Simulation summary

crystal; symmetry; theory; result
Mg6CuIn3; P21/m; DFT-r2SCAN; states at the Fermi level 0.37 per eV per atom
In2PtCo2Sc5; P4/mbm; DFT-r2SCAN; net moment 0.07 μB per atom
SnCa2O4; Imma; DFT-r2SCAN; "mean Bader basin volume (Ca) 12.9 Å³; mean Bader basin volume (Sn) 10.5 Å³; mean Bader basin volume (O) 16.5 Å³"
HfAuTlTe3; P2_1/m; r2SCAN+rVV10; "energy above hull 0.0 meV/atom; cohesive energy 3.99 eV/atom; density 9.15 g/cm³; formation energy with spin-orbit coupling -0.571 eV/atom"
CaAu2In; Fm-3m; DFT-r2SCAN; mean interband ε2 from 800 to 2500 nm 50
SmPoCl; P4/nmm; r2SCAN+rVV10 shifted to the HSE06 gap; "refractive index at 589 nm (across c) 3.86; refractive index at 589 nm (along c) 3.29"
Gd6H2C3O; C2/m; DFT-r2SCAN; "magnetisation 2.60 T; spin polarisation at Fermi level 64 %"
GaTlSe2; I4/mcm; r2SCAN+rVV10; mean electron mass 0.37 electron masses
Pb2Rb2Te3; C2/c; r2SCAN+rVV10; "mean Bader charge (Rb) 0.79 e; mean Bader charge (Pb) 0.67 e; mean Bader charge (Te) -0.97 e"
α-V4As3; -; DFT-r2SCAN; states at the Fermi level 0.51 per eV per atom
C24H22Br6N4O2Pt; P-1; r2SCAN+rVV10; energy of formation -0.18 eV per atom
C15H14N2O3; Cc; r2SCAN+rVV10; "electrons per atom (filled shells, C 2p) 2.7; band centre from the valence band top (filled shells, C 2p) -5.19 eV; electrons per atom (filled shells, H 1s) 0.6; band centre from the valence band top (filled shells, H 1s) -5.74 eV; electrons per atom (filled shells, O 2p) 4.4; band centre from the valence band top (filled shells, O 2p) -4.94 eV"
FeMn5V4; P4/mmm; DFT-r2SCAN; "mean Bader charge (V) 0.60 e; mean Bader charge (Mn) -0.44 e; mean Bader charge (Fe) -0.21 e"
ZnBa2Si2O7; C2/c; DFT-r2SCAN; distance to the next valence band 0.04 eV
MnPbKCl6; C2/c; r2SCAN+U+rVV10; "sizes of spin moments (with spin-orbit coupling, Mn) 3.77 μB; net spin moment (with spin-orbit coupling) 4.00 μB per formula unit"
TiUNa2Te4; P2/m; r2SCAN+rVV10; energy of formation -1.05 eV per atom